Simulation summary

DFT-PBE run on orthorhombic V2HfTa2C5 (010) surface (Imm2), 6.6-Å-thick slab finished: work function = 3.7 eV
DFT-PBE run on trigonal HgTiN2 (P3m1) finished: elastic constant C33 = 238.0 GPa, elastic constant C44 = 19.67 GPa, Poisson's ratio (Hill average) = 0.378, longitudinal speed of sound in a polycrystal = 4.662 km/s, transverse speed of sound in a polycrystal = 2.062 km/s, elastic Debye temperature = 282.9 K
rev-vdW-DF2 run on monoclinic Ni2P2S3Te3 (Cm), two-dimensional (2D) nanosheet, 1L nanosheet (remark: doubtful) finished: work function = 4.8 eV
DFT-PBEsol run on tetragonal SrPd2As2 (100) surface (I4/mmm), 6.5-Å-thick slab finished: surface energy = 0.9 J/m2
DFT-PBE run on monoclinic NbCr3C4 (C2/m) finished: volume = 9 Å³/atom
PET-OMat-S (machine-learned potential) run on AuInSeTe (R3m), (11-20) surface, 6.8 Å film finished: surface energy = 0.2 J/m2
PET-MAD-S 1.6 (machine-learned potential) run on rhombohedral HfSiC2 (R3m) finished: lowest optical phonon at the zone centre (negative if imaginary) = 145.3 cm⁻¹
rVV10 run on rhombohedral ordered SnS1.25Se0.75 (R3m) finished: energy of formation = -0.4 eV/atom
DFT-r2SCAN run on orthorhombic Cs2NF (100) surface (Imm2), 5.6-Å-thick slab finished: work function = 1.3 eV
DFT-PBE run on LuN (Fm-3m), (001) surface, 9.5 Å film finished: mean distance to the nearest neighbour = 2.281 Å, distance between the film's outermost nuclei = 6.971 Å, shortest distance between two atoms = 2.280 Å
PBE+D3(BJ) run on rhombohedral ScAsSe2Te (R3m) finished: calculated widest gap near the Fermi level = 0.591 eV, calculated gap between filled and empty levels = 0.591 eV
DFT-PBE run on tetragonal PbSn4Se5 (100) surface (I4/mmm), 8.5-Å-thick slab finished: electron affinity = 3.8 eV
SevenNet-l3i5 (machine-learned potential) run on cubic ordered Hf0.75Ti0.25N (Pm-3m), point defect V_Hf[0], relative to the pure elements, supercell of 32 atoms finished: defect formation energy = 2.7 eV
optB88-vdW run on NbW2Si6 (C2/m) (remark: doubtful: it includes the strain energy of another functional's geometry) finished: energy of formation = -0.2 eV/atom
DFT-r2SCAN run on theta-Al2O3 (100) surface, 5.8-Å-thick slab finished: electron affinity = 2.1 eV; vs measured: Al2O3 (amorphous): electron affinity 3 eV
DFT-PBE run on Be3Y2As4 (P-6m2) finished: energy of formation = -0.5 eV/atom